| compound | case | theory | remark | quadrupole coupling C_Q of ⁷¹Ga [MHz] | field-gradient asymmetry η |
|---|---|---|---|---|---|
| InGaZnO<sub>4</sub> in the amorphous phase | Ga atom (bonded to 4 O; 3.63 Å from the defect) at interstitial H (charge -1; as H on metal; nearest metals Zn at 1.7 Å, Zn at 1.7 Å, Zn at 2.6 Å, Zn at 2.8 Å and Zn at 3.3 Å) | DFT-r2SCAN | such values missed their lab check; a learned potential made the glass; usually not the lowest form at this charge; includes a lasting rearrangement of the glass | 12.1 | 0.81 |